{"formula": "BaV2Sb2 (barium vanadium antimonide)", "sg": "I4/mmm, No. 139", "xc": "r²SCAN+rVV10", "E_form [eV per atom]": -0.54}
{"formula": "LaAuAs2", "sg": "P21/m", "xc": "r2SCAN", "E_form [eV per atom]": -0.94}
{"formula": "NiCrSe2 (nickel chromium selenide)", "sg": "R3m, No. 160", "xc": "r2SCAN", "E_form [eV per atom]": -0.53}
{"formula": "K2FeAu(CN)4", "sg": "P2/m", "xc": "r2SCAN", "E_form [eV per atom]": 0.01}
{"formula": "YCl3 (yttrium chloride)", "sg": "Pnma, No. 62", "xc": "r²SCAN+rVV10", "E_form [eV per atom]": -2.68, "expt.": "YCl3 (γ): formation enthalpy -982 kJ/mol (298 K)"}
{"formula": "CsCo2AsTe", "sg": "I4mm, No. 107", "xc": "r2SCAN", "E_form [eV per atom]": -0.33}
{"formula": "ZrCl2 (zirconium chloride)", "sg": "P3m1, No. 156", "xc": "r²SCAN+D4", "E_form [eV per atom]": -1.90, "expt.": "ZrCl2 (phase not stated): formation enthalpy -502 kJ/mol, or -1.734 eV/atom (298.15 K)"}
{"formula": "Rb4N5S2(N3)", "sg": "Pmm2", "xc": "r²SCAN+rVV10", "E_form [eV per atom]": -0.35}
{"formula": "TlF2", "sg": "P21/c", "xc": "r²SCAN+rVV10", "E_form [eV per atom]": -2.02}
{"formula": "Li7Ge3OsO12", "sg": "C2, No. 5", "xc": "r2SCAN", "E_form [eV per atom]": -1.97}
{"formula": "ThOsO4Cl4", "sg": "F-43m, No. 216", "xc": "r²SCAN+rVV10", "E_form [eV per atom]": -1.62}
{"formula": "WCl3 (tungsten chloride)", "sg": "R-3c, No. 167", "xc": "r²SCAN+U+rVV10", "E_form [eV per atom]": -1.02}
{"formula": "Be3MnO4 (beryllium manganese oxide)", "sg": "P-43m, No. 215", "xc": "r²SCAN+U", "E_form [eV per atom]": -2.56}
{"formula": "Ho2(BF4)3F3", "sg": "P63/mmc, No. 194", "xc": "HSE06", "E_form [eV per atom]": -3.44}
{"formula": "BaSrFeNbO6", "sg": "F-43m, No. 216", "xc": "r2SCAN", "E_form [eV per atom]": -2.85}
{"formula": "CaZn2N2 (calcium zinc nitride)", "sg": "P-3m1, No. 164", "xc": "r²SCAN+rVV10", "E_form [eV per atom]": -0.60}
{"formula": "Pd2O3 (palladium oxide)", "sg": "R-3c, No. 167", "xc": "PBE", "E_form [eV per atom]": -0.28}
{"formula": "Y4AsP2", "sg": "C2/c", "xc": "r2SCAN", "E_form [eV per atom]": -1.57}
{"formula": "NbVSe4 (niobium vanadium selenide)", "sg": "P2/m, No. 10", "xc": "r2SCAN", "E_form [eV per atom]": -0.91}
{"formula": "VO(AsO4)", "sg": "Cc, No. 9", "case": "ISPIN = 1", "xc": "r2SCAN", "E_form [eV per atom]": -1.85}
{"formula": "Ca7N (calcium nitride)", "sg": "R-3, No. 148", "xc": "r²SCAN+rVV10", "E_form [eV per atom]": -0.33}
{"formula": "antiperovskite Mn3ZnN", "sg": "Pm-3m", "xc": "r2SCAN", "E_form [eV per atom]": -0.38}
{"formula": "MnCr2O6 (manganese chromium oxide)", "sg": "P21/c, No. 14", "xc": "r²SCAN+U", "E_form [eV per atom]": -1.99}
{"formula": "Li2Cr2Si2O11", "sg": "P1, No. 1", "xc": "r2SCAN", "E_form [eV per atom]": -2.33}